Compound; System; Method; Remark; Initial-state contribution to the mean oxygen 1s binding-energy shift from the same atoms in the absence of the defect [eV]
low-density a-InGaZnO4 (ρ = 5.53 g/cm³); "11 O atoms (those within 4 Å of the defect) at an O vacancy (charge 0; the missing O was bonded to 2 In and 2 Ga; nearest metals Ga at 1.7 Å, In at 1.8 Å, In at 2.4 Å, Ga at 2.5 Å and In at 3.3 Å)"; DFT (r2SCAN); "not checked against measurements; a learned potential made the glass"; -0.08